Crystal; Symmetry; Case; Theory; Remark; Result
the reaction cyclo[C(CH2CH3)(SiH3)CHCHCHCH]* → cyclo[C(CH2CH3)(SiH2)CHCHCHCH]* + H* on Ni-terminated δ-Ni2Si(100) (axes b < a < c); -; -; rev-vdW-DF2; "this method missed its lab check; it probably has a faster way to split"; "barrier height from the adsorbed reactant to the transition state 0.02 eV; TS energy vs. gas-phase reactant -3.06 eV"
reaction Mo(PhEt)2* → Mo(cyclo[C(CHCH3)CHCHCHCHCH])(PhEt)* + H* on Mo(110) precovered with 1.1 PhEt per nm²; -; 1.75 nm² cell, PhEt: ethylbenzene; r²SCAN+rVV10//rev-vdW-DF2; "the same calculation in rev-vdW-DF2 missed its lab check on clean surfaces' barriers; any barrier to entering the layer is left out"; TS energy vs. gas-phase reactant -1.82 eV
the gas-phase reaction PH2(tBu) → PH + isobutane; -; -; ωB97M(2)//PBE0-D3(BJ); not checked against measurements; enthalpy change of the reaction at 298 K 198.3 kJ/mol
fluorine interstitial (F_i) in amorphous Ga-Zn oxide with Ga:Zn = 1:5; -; fluoride bridging three Zn atoms when the charge is -1, Zn–F bonds 1.95 Å, 2.02 Å and 2.21 Å long, E_F at the conduction band bottom, F chemical potential taken from ½F2; r2SCAN; "a learned potential made the glass; not checked against measurements; one site in one model"; E_form, charge state -1 -3.80 eV
monoclinic TaS3; P21/m; after r2SCAN structural relaxation, unit cell with b < a < c; r²SCAN + SOC + Boltzmann transport with a constant mean free path; "the same calculation in r2SCAN missed its lab check; without dispersion, so weakly bound layers or chains may lie too far apart; so anisotropic that a polycrystal's value can lie far from the mean; numerically unsure, as it hardly conducts in one direction"; Hall carrier density at 295 K from the absolute value of the average Hall coefficient 0.276 ×10²² cm⁻³
beta-Si3N4; P63/m; B_N, Wyckoff position 2c, coordinated by 3 Si at an average distance of 1.73 Å; r2SCAN; the spin is unsure; "unpaired-electron count n_unp at a net charge of +2 2; unpaired-electron count n_unp at a net charge of +1 1; unpaired-electron count n_unp at a net charge of 0 0.0; unpaired-electron count n_unp at a net charge of -1 1; unpaired-electron count n_unp at a net charge of -2 0.0; m_loc(B), q = +2, PAW-sphere projection 0.49 Bohr magnetons"
bare Si(100), with buckled dimers (p(2×2)); -; "C atom (in C2H6B; bonded to 3 H and B; one of 2 alike) of reacted BMe3 (split into C2H6B (on Si) and CH3 (on Si)), coverage 0.85 per nm²"; HSE06 ΔSCF on r²SCAN+rVV10 geometries; "its lab check passed, but had no case like this; other products may be lower"; carbon 1s ionisation energy referred to the adsorbate-free surface's vacuum level after calibration against a single measured line 289.26 eV
Si-terminated bare CoSi2(111) surface (outermost trilayer Si-Co-Si); -; "C atom (bonded to 2 H, N and C; one of 2 alike) of intact adsorbed SiH3(NEt2), coverage 0.91 × 10¹⁴ cm⁻²"; RPBE ΔSCF on r²SCAN+rVV10 geometries; "its lab check passed, but had no case like this; at best metastable, as a reacted form is lower"; C 1s core-level binding energy (CLBE, Fermi-level reference, aligned to one measured peak) 285.68 eV